DFT results

hybrid DFT (HSE06) predicts that self-trapped holes (a peroxide at charge +2) in amorphous In-Zn oxide (In:Zn = 5:1) (on atoms within a few Å of an O site at the top of the valence band, originally bonded to Zn at 1.94 Å, In at 2.08 Å, In at 2.11 Å, Zn at 2.18 Å) (remark: a learned potential made the glass; not checked against measurements, and a related check on crystals missed; one site in one model) has a (+2/0) level's depth below the conduction band minimum of 0.94 eV and a (+2/0) level relative to the valence band maximum of 1.00 eV.

rev-vdW-DF2 predicts that the band of the symmetric N-H stretch of NH2 bonded to Si (one mode per cell) at the reacting site before the step N-HfCl3* + NH3 → N-HfCl2(NH2)* + HCl (earlier: HfCl4 binds at N-H and loses Cl as HCl) on β-Si₃N₄(0001) with 6.0 NH₂/nm² and 6.0 NH/nm² (cell area 1.5 nm²) (remark: not checked against measurements) has an out-of-plane IR intensity per cell of 2.4 km/mol.

LAK on r2SCAN geometries predicts that a Zn atom (bonded to 4 O at 1.92 to 2.02 Å) in amorphous In-Ga-Zn oxide (In:Ga:Zn = 4:2:3) (defect-free, quenched sample 1) (remark: such values missed their lab check; a learned potential made the glass; the sign means little, as η is near 1) has a ⁶⁷Zn NQCC (C_Q) of 6.0 MHz.

ωB97M-V without VV10//ωB97X-D3(BJ) predicts that gaseous SiH(CF3) (name: hydrido(trifluoromethyl)silicon) has an electric dipole moment of 2.18 D.

HSE06 ΔSCF predicts that an O atom (bonded to 4 Hf at 2.08 to 2.25 Å; 2.2 Å into the amorphous HfO2 from the SiO2/HfO2 interface nearest the channel's lower face) in a stack of HfO2/nitrided SiO2 on Si(001) (remark: atoms' shifts narrowly missed their lab check; one small model of the interface; includes this model's interface dipole) has an O 1s CLS (ref. mean BE inside a-SiO₂ on the upper channel surface) of -0.62 eV.

PBEsol on r2SCAN geometries gives an extra Mo atom in organosilicate glass (SiCOH) with one methyl group to each Si (net charge +2, Fermi energy at midgap, cell average over ground-state sites) (remark: not checked against measurements; the glass is a bond-switching model) an E_sol (ref. bulk Mo) of 6.82 eV and a solution energy with a gas-phase Mo atom as reference of -0.30 eV.

transition-state theory on optB88-vdW//r2SCAN+rVV10 (no better than guessing on published processes) gives the initial uptake of MoOF4 after the inhibitor bis(dimethylamino)dimethylsilane (100 Pa; a full layer wherever it stays) on bare Mo(110) vs. amorphous Si₃N₄ (4.3 nm⁻² NH₂, 4.3 nm⁻² NH) (precursor supplied at 10 Pa) (remark: r2SCAN+rVV10 missed its lab check on sticking probabilities; first steps on ideal surfaces, not a film's selectivity; one patch of a glass that a learned potential made; the slab has a lower form; this approach missed its lab check on selectivity; uptake on Mo(110) is rough) a lg of the substrate-to-substrate uptake rate ratio, Mo(110) divided by Si₃N₄, T = 250 °C of 0.0, a lg of the substrate-to-substrate uptake rate ratio, Mo(110) divided by Si₃N₄, T = 400 °C of 0.0 and a lg of the substrate-to-substrate uptake rate ratio, Mo(110) divided by Si₃N₄, T = 550 °C of 0.0.

LAK on r2SCAN geometries predicts that an O atom (bonded to 2 In and 2 Ga; 2.95 Å from the defect) at an O vacancy holding one H (charge +1; as H on metal; the missing O was bonded to 3 In; nearest metals In at 1.9 Å, In at 2.1 Å, In at 2.1 Å, Zn at 3.2 Å and Zn at 3.4 Å) in InGaZnO₄ (amorphous, low density, 4.75 g/cm³) (remark: such values missed their lab check; a learned potential made the glass) has a ¹⁷O QCC (C_Q) of 1.84 MHz.

DFT (PBEsol) predicts that the step edge parallel to [1̄21̄0] between (101̄0) terraces of hexagonal Ru (elemental ruthenium) (P6₃/mmc) (1 ML high, unreconstructed) (remark: the same calculation in r2SCAN+rVV10 missed its lab check) has an isolated-step energy per unit length (extrapolated from terrace widths of 8.5 to 16.9 Å) of 96.7 meV/Å.

ωB97M-V//ωB97X-D3(BJ) gives the gas-phase dissociative ionization e⁻ + MoCp(OMe) → Mo(OMe)⁺ + Cp + 2 e⁻ (remark: not checked against measurements) a reaction threshold energy from thermochemistry at 0 K of 11.31 eV.

HSE06 ΔSCF on r2SCAN geometries gives a H–H defect pair (Hᵢ–Hᵢ) in monoclinic gallium sesquioxide (charge 0, atom: Ga with 6 O at 1.93 to 2.05 Å, 2.4 Å from the defect) (remark: such values missed their lab check, which had only other elements) a ΔEB(Ga 2p) relative to the same site in the perfect lattice of 0.07 eV and a Ga 2p BE shift referenced to the mean over Ga sites in the pristine host of 0.03 eV.

LAK on r2SCAN geometries gives an O atom (bonded to 2 In and 2 Zn; 2.84 Å from the defect) at an O vacancy holding one H (charge +1; as H on metal; the missing O was bonded to 4 Zn; nearest metals Zn at 1.7 Å, Zn at 2.0 Å, Zn at 2.4 Å, Zn at 2.6 Å and Zn at 3.4 Å) in amorphous In-Zn mixed oxide with a molar In-to-Zn ratio of 1:3 (remark: such values missed their lab check; a learned potential made the glass; includes a lasting rearrangement of the glass) a ¹⁷O QCC (C_Q) of -2.67 MHz.